Calculated properties

crystal	symmetry	case	functional	remark	result
rhombohedral barium tungsten oxide (Ba<sub>3</sub>W<sub>2</sub>O<sub>9</sub>)	R-3c, No. 167	substitutional Gd impurity at the W site (Gd<sub>W</sub>), on 1 of 4 sublattice sites	r2SCANh	-	calculated gap between the highest occupied and lowest unoccupied levels 2.147 eV; net μ<sub>spin</sub> per cell 4 μ_B; maximum spin magnetic moment on a single atom 6.862 μ_B
rhombohedral calcium mercury bromide (CaHgBr<sub>2</sub>)	R-3m, No. 166	(11-20) surface plane, 14.5 Å slab	rev-vdW-DF2	doubtful: it includes the strain energy of another functional's geometry	specific surface energy 0.35 J/m2
tetragonal Pb<sub>3</sub>Sn<sub>2</sub>S<sub>3</sub>Se<sub>2</sub>	I4mm, No. 107	-	HSE06	-	cell length a 4.240 Å; c-axis lattice parameter 30.36 Å; D<sub>calc</sub> 6.773 g/cm3; mean NN distance 2.815 Å; minimum atomic pair distance r<sub>min</sub> 2.690 Å
hexagonal intermetallic TaAl	P6<sub>3</sub>/mmc, No. 194	-	EAM (force field)	doubtful: it relaxed to a cell whose proportions differ from the given one's by over 8%	mean atomic volume 17.6 Å^3/atom
cubic palladium phosphide (Pd<sub>2</sub>P)	Fm-3m, No. 225	(111) surface plane, 9.8 Å slab	vdW-DF3-opt2	doubtful: it includes the strain energy of another functional's geometry	specific surface energy 0.98 J/m2
YbNi4P2	P42/mnm	-	HSE06	-	mean density of states in a window of roughly ±0.4 eV centred on E<sub>F</sub> 0.512 states/eV per atom
La4Ti2Zn2Bi3AsO4	Fmm2	-	r²SCAN	-	formation energy from the elements -1.89 eV per atom
Ta2NbC3	Cmcm	(001) surface, 6.7 Å film	LDA	-	mean density of states in a window of roughly ±0.2 eV centred on E<sub>F</sub> 0.367 states/eV per atom
Hf3Ti2C5	Immm	(010) surface, 6.8 Å film	r²SCAN	-	work function Φ 4.02 eV
tetragonal ordered GaP<sub>0.75</sub>Sb<sub>0.25</sub>	I-42m, No. 121	(100) surface plane, 11.2 Å slab	optPBE-vdW	doubtful: it includes the strain energy of another functional's geometry	specific surface energy 1.16 J/m2
monoclinic cadmium mercury zinc sulfide (CdHgZn<sub>2</sub>S<sub>4</sub>)	Pm, No. 6	neutral Zn on the Cd site (Zn<sub>Cd</sub>), 32-atom cell, chemical potentials of the pure elements	SevenNet-0 (machine-learned potential)	-	formation energy E<sub>f</sub> -0.39 eV
tetragonal yttrium zirconium antimonide (Y<sub>2</sub>ZrSb<sub>3</sub>)	I4/mmm, No. 139	-	BEEF-vdW	-	mean density of states in a window of roughly ±0.4 eV centred on E<sub>F</sub> 0.428 states/eV per atom